Computed values

PW91 predicts that Sc₂InGaO₆ [R3] (+1% biaxial strain parallel to (0001)) has an energy relative to the unstrained cell of 2.170 meV/atom and a mean in-plane stress, positive in tension of 3.309 GPa. GGA-PBEsol predicts that orthorhombic strontium zirconate [Pnma] (+0.75% uniaxial deformation along [010]) has an energy relative to the unstrained cell of 0.536 meV/atom and a uniaxial stress, positive in tension of 1.740 GPa.